Calculated properties

Formula & Symmetry & Functional & Result \\
\hline
RbK3AuICl2 & Pm & hybrid DFT (HSE06) & calculated bandgap energy 3.6 eV \\
BaAl2Se2Te2 & #66 & DFT (PBEsol) & polycrystalline transverse sound velocity 1.743 km/s; Debye temperature derived from elastic moduli 183.3 K \\
BaP & #71 & DFT (r2SCAN) & minimum optical phonon frequency ω_min at the Γ point (imaginary modes negative) 87.30 cm^-1; direction-averaged lattice contribution to the thermal conductivity at 300 K 4.457 W/m·K; mean phonon thermal conductivity κph at 300 K, excluding phonon-isotope scattering 4.469 W/m·K \\
TaTiWMo & #216 & PET-OMat-S (machine-learned potential) & ΔEf -0.1 eV/atom \\